MoCr₃Nb₂ (R3̄m, #166) was studied in optB88-vdW (remark: doubtful: it includes the strain energy of another functional's geometry), where its ΔH_mix relative to NbCr₂ (Fd3̄m) and NbMo₂ (Fd3̄m) equals 21.92 meV atom⁻¹.